The Hf_Al defect in theta-Al2O3 (charge 0, spin 1/2, on the Al site with 6 O at a mean 1.93 Å, about Cs symmetry, nucleus: O with 3 Al at 1.78 to 1.84 Å, 3.15 Å from the atom with the most spin) was studied in r2SCAN on HSE06 geometries, where its quadrupolar coupling constant χ of oxygen-17 equals 3.32 MHz and its net unpaired spin inside the atomic Voronoi polyhedron equals 0.082 electrons.

An O atom (neighbours Ga at 1.82 Å (which has 4 O), In at 2.15 Å (6 O), In at 2.35 Å (6 O), In at 2.52 Å (7 O)) in amorphous In-Ga-Zn oxide (In:Ga:Zn = 3:2:1) (defect-free, quenched sample 4, 1 eV broadening, energy scale calibrated to ZnO's measured peak) was studied in LAK with a full core hole on r2SCAN geometries (remark: not checked against measurements; a learned potential made the glass), where its O K-edge σ_abs at peak 1 of 3 equals 1.17 Mb, its O K-edge XANES peak height (absolute cross section, 2nd of 3 peaks) equals 0.62 Mb and its oxygen K-edge X-ray absorption cross section at peak 3 of 3 equals 0.53 Mb.